Calculated properties

r²SCAN gives Zn3Ge2Se4S3 [C2221] a magnetic moment of 0.0 μB per atom.
r²SCANh predicts that pseudobrookite-type MgO5Ti2 has a magnetic moment of 0.0 μB per atom.
r²SCAN+D4 gives GaSeI [R3m] a magnetic moment of 0.0 μB per atom.
r²SCAN gives Hf2Pt2Ru5Zr4 [P4/m] (remark: the magnetic order is undecided) a magnetic moment of 0.0 μB per atom.
r²SCAN+U gives As4Co3Mg3O16 [P21/c] a magnetic moment of 0.0 μB per atom.
r²SCAN predicts that AcGe3 [R-3m] has a magnetic moment of 0.0 μB per atom.
r²SCAN+rVV10 predicts that cubic perovskite O3PbTi has a magnetic moment of 0.0 μB per atom.
r²SCAN gives AsGe4O32RhSn10 [Fmmm] a magnetic moment of 0.0 μB per atom.
r²SCAN gives ordered In1.5Ga0.5O3 [Pmmn] a magnetic moment of 0.0 μB per atom.
r²SCAN predicts that Ba2H4Pt [Pbcm] has a magnetic moment of 0.0 μB per atom.
r²SCAN+rVV10 predicts that HgNb7S16 [P2/c] (remark: the magnetic order is undecided) has a magnetic moment of 0.0 μB per atom.
r²SCAN predicts that LaMnO6Ti2 [P42/nmc] (remark: the magnetic order is undecided) has a magnetic moment of 0.1 μB per atom.
HSE predicts that Ac6P5RbTe2 [P63/mmc] has a magnetic moment of 0.0 μB per atom.
r²SCAN+rVV10 gives Ta4H3 [I-43d] a magnetic moment of 0.0 μB per atom.
r²SCAN gives Ac2SiSe [I41/amd] a magnetic moment of 0.0 μB per atom.
r²SCAN gives Ca3H9La [P-3m1] a magnetic moment of 0.0 μB per atom.
r²SCAN+U gives Ag8F48HfMn7 [P-1] a magnetic moment of 0.2 μB per atom.
r²SCAN+rVV10 gives B7C2P7Si2 [P3m1] a magnetic moment of 0.0 μB per atom.
r²SCAN predicts that LiPt2Be [Fm-3m] has a magnetic moment of 0.0 μB per atom.
r²SCAN+rVV10 gives WTeS [Pnnm] a magnetic moment of 0.0 μB per atom.
r²SCAN predicts that Be2BiNi5 [P4/nmm] (remark: the magnetic order is undecided) has a magnetic moment of 0.0 μB per atom.
r²SCANh predicts that Al2O4Sr [P21] has a magnetic moment of 0.0 μB per atom.
r²SCAN gives BaSrH4 [P4/mmm] a magnetic moment of 0.0 μB per atom.
HSE predicts that CdCu2O4Ti [P2/c] has a magnetic moment of 0.0 μB per atom.
r²SCAN predicts that Au3CaCu4O12 [Im-3] has a magnetic moment of 0.0 μB per atom.
r²SCAN predicts that Hf2NiS4 [P-1] has a magnetic moment of 0.0 μB per atom.
r²SCAN predicts that C2Hf3N2Ti [R-3m] has a magnetic moment of 0.0 μB per atom.
HSEsol gives Be3Te4Zn [P-43m] a magnetic moment of 0.0 μB per atom.
r²SCAN predicts that Ge5RbY4 [Cmcm] has a magnetic moment of 0.0 μB per atom.
r²SCAN predicts that Ti7Co6Sn7 [R3] has a magnetic moment of 0.0 μB per atom.
r²SCAN+rVV10 predicts that Bi3La12PdSe8 [C2/m] has a magnetic moment of 0.0 μB per atom.
r²SCAN predicts that N3Ta2 [P-4m2] has a magnetic moment of 0.0 μB per atom.